Computed values

Within HSE06 on r2SCAN geometries, a Zn atom (bonded to 5 O; 3.75 Å from the defect) at an O vacancy holding one H (charge -1; as H on metal; the missing O was bonded to 2 In, 1 Ga and 1 Zn; nearest metals Zn at 1.7 Å, Ga at 1.7 Å, In at 2.0 Å, In at 2.3 Å and Zn at 3.2 Å) in amorphous InGaZnO4 (cooled at 3 K/ps) (remark: such values missed their lab check; a learned potential made the glass; it may ionize in a larger cell; metals trap two of the electrons, and in HSE06 such forms are almost never as stable as charge +1; the sign means little, as η is near 1) is found to have a C_Q(⁶⁷Zn) of -13.4 MHz.

A Zn atom (bonded to 4 O at 1.93 to 2.08 Å) in amorphous In-Zn oxide (In:Zn = 1:3) (defect-free, quenched sample 2) was studied in LAK on r2SCAN geometries (remark: such values missed their lab check; a learned potential made the glass; the sign means little, as η is near 1), where its C_Q(⁶⁷Zn) equals -21.3 MHz.

Within r²SCAN, a Zn atom (with a share of the trapped electrons; neighbours O at 1.93 and 1.98 Å; nearest metal Zn at 2.47 Å; 1.63 Å from the defect) at an O vacancy holding one H (charge -1; as H on metal; the missing O was bonded to 1 Ga and 3 Zn; nearest metals Zn at 1.4 Å, Zn at 1.4 Å, Zn at 1.6 Å, Zn at 3.4 Å and Zn at 3.4 Å) in amorphous In-Ga-Zn oxide (In:Ga:Zn = 1:3:6) (remark: such values missed their lab check; a learned potential made the glass; metals trap two of the electrons, and in HSE06 such forms are almost never as stable as charge +1) is found to have a C_Q(⁶⁷Zn) of 44.8 MHz and a η (EFG) of 0.34.

A Zn atom (neighbours O at 1.92, 1.95 and 1.96 Å; H at 1.63 Å; nearest metal Zn at 2.99 Å; 1.63 Å from the defect) at an O vacancy holding two H (charge +2; as one H on metal and a hydroxyl; the missing O was bonded to 2 Ga and 1 Zn; nearest metals Ga at 1.7 Å, Ga at 2.1 Å, Zn at 2.2 Å, Zn at 3.3 Å and Zn at 3.5 Å) in a-GaZnO (Ga:Zn = 1:1) was studied in HSE06 on r2SCAN geometries (remark: such values missed their lab check; a learned potential made the glass), where its C_Q(⁶⁷Zn) equals 19.7 MHz and its η (EFG) equals 0.72.

A Zn atom (bonded to 5 O at 2.02 to 2.37 Å) in amorphous In-Ga-Zn-O (In:Ga:Zn = 1:3:2) (defect-free, melt-quenched sample 5) was studied in LAK on r2SCAN geometries (remark: such values missed their lab check; a learned potential made the glass), where its C_Q(⁶⁷Zn) equals 19.6 MHz.

A Zn atom (bonded to 4 O at 1.93 to 2.05 Å) in a-InZnO (In:Zn = 1:1) (defect-free, melt-quenched sample 1) was studied in r²SCAN (remark: such values missed their lab check; a learned potential made the glass), where its C_Q(⁶⁷Zn) equals 22.4 MHz and its η (EFG) equals 0.67.

A Zn atom (bonded to 4 O; 2.75 Å from the defect) at an O vacancy holding two H (charge +2; as one H on metal and a hydroxyl; the missing O was bonded to 4 Zn; nearest metals Zn at 2.1 Å, Zn at 2.2 Å, Zn at 2.3 Å, Zn at 2.8 Å and Zn at 3.7 Å) in a-GaZnO (Ga:Zn = 1:5) was studied in HSE06 on r2SCAN geometries (remark: such values missed their lab check; a learned potential made the glass), where its C_Q(⁶⁷Zn) equals 23.5 MHz.